DFT results

Calculations on the (0001) surface plane of As2STe2 in R-3m, No. 166 (terminated by Te over As) with r2SCAN+rVV10 yield a cleavage energy of 21.8 meV/Å^2 and a mean tensile surface stress (τ11 + τ22)/2 of 0.1 N/m.
Calculations on the (100) surface plane of InSSb in C2/m, No. 12 (terminated by S over Sb) with r2SCAN+rVV10 yield a cleavage energy of 19.8 meV/Å^2 and a mean tensile surface stress (τ11 + τ22)/2 of 0.0 N/m.